Calculated properties

When IrAgCu2 (P2/m) is calculated with PBEsol, the enthalpy of formation is 0.24 eV atom⁻¹. We ran PET-MAD-S 1.6 (machine-learned potential) on RbBrF6 (R-3m) and found that its enthalpy of formation is -1.63 eV atom⁻¹. We ran vdW-DF2 on Sc3HF2Br3I3 (Cm) and found that its enthalpy of formation is -2.07 eV atom⁻¹. We ran optPBE-vdW on TiTa2V3N6 (P3m1) and found that its enthalpy of formation is -1.28 eV atom⁻¹. When InAl4Sb5 (Imm2) is calculated with PET-OMat-S (machine-learned potential), the enthalpy of formation is -0.13 eV atom⁻¹. When WMn2 (Fd-3m) is calculated with RPA@r2SCAN, the enthalpy of formation is -0.05 eV atom⁻¹. When HgZn3S2Se2 (Pm) is calculated with LDA, the enthalpy of formation is -0.65 eV atom⁻¹. When InGaAl3Sb5 (Imm2) is calculated with TM, the enthalpy of formation is -0.03 eV atom⁻¹. We ran PET-OMat-S (machine-learned potential) on Si3Ge5 (Amm2) and found that its enthalpy of formation is 0.02 eV atom⁻¹. We ran WC on Sc3RbCu2O6 (C2/m) (remark: doubtful: it includes the strain energy of another functional's geometry) and found that its enthalpy of formation is -2.49 eV atom⁻¹. When YZrInAl (P4mm) is calculated with HSE06, the enthalpy of formation is -0.38 eV atom⁻¹. We ran SevenNet-0 (machine-learned potential) on BeZn3S4 (Amm2) and found that its enthalpy of formation is -0.85 eV atom⁻¹. We ran SG4 on BaCuSi (P-6m2) and found that its enthalpy of formation is -0.27 eV atom⁻¹. We ran PET-OMAD-S (machine-learned potential) on Ta2Nb5 (I4/mmm) and found that its enthalpy of formation is 0.00 eV atom⁻¹. When Ti2Ru (P-3m1) is calculated with r2SCAN, the enthalpy of formation is -0.54 eV atom⁻¹. When Ga2STe2 (I4_1md) is calculated with MS-PBEl, the enthalpy of formation is -0.37 eV atom⁻¹.